{"formula": "BaAl4S7", "sg": "Pmn21", "case": "(101) surface", "xc": "r2SCAN meta-GGA", "specific surface energy [J/m²]": 0.54}
{"formula": "HfCuGeAs", "sg": "No. 129", "case": "(112) surface plane", "xc": "r2SCAN meta-GGA", "specific surface energy [J/m²]": 1.23}
{"formula": "LiSb3O4Cl2", "sg": "No. 38", "case": "(001) surface plane", "xc": "r2SCAN+rVV10", "remark": "may be polar", "specific surface energy [J/m²]": 0.48}
{"formula": "Y3Pt", "sg": "No. 62", "case": "(031) surface plane", "xc": "r2SCAN meta-GGA", "specific surface energy [J/m²]": 1.07}
{"formula": "Pd4InSi", "sg": "No. 26", "case": "(010) surface plane", "xc": "r2SCAN meta-GGA", "specific surface energy [J/m²]": 1.25}
{"formula": "ordered Mg0.5Hg0.5SnP2", "sg": "No. 82", "case": "(101) surface plane", "xc": "r2SCAN meta-GGA", "remark": "may be polar", "specific surface energy [J/m²]": 0.76}
{"formula": "A15 Cr3Ge", "case": "(210) surface plane, no spin", "xc": "DFT (PBEsol)", "specific surface energy [J/m²]": 2.97}
{"formula": "Li2CaGeSe4", "sg": "I-42m", "case": "(100) surface", "xc": "r2SCAN meta-GGA", "specific surface energy [J/m²]": 0.33}
{"formula": "SrMg2P2", "sg": "No. 164", "case": "(20-21) surface plane", "xc": "r2SCAN meta-GGA", "specific surface energy [J/m²]": 0.82}
{"formula": "SrCa2Ti2O7", "sg": "I4/mmm", "case": "(100) surface", "xc": "r2SCAN meta-GGA", "specific surface energy [J/m²]": 1.12}
{"formula": "Ir3Si2", "sg": "No. 187", "case": "(10-11) surface plane", "xc": "r2SCAN meta-GGA", "remark": "perhaps lowered by a distortion", "specific surface energy [J/m²]": 0.90}
{"formula": "RaBrCl", "sg": "Pnma", "case": "(110) surface", "xc": "r2SCAN+rVV10", "remark": "perhaps lowered by a distortion", "specific surface energy [J/m²]": 0.31}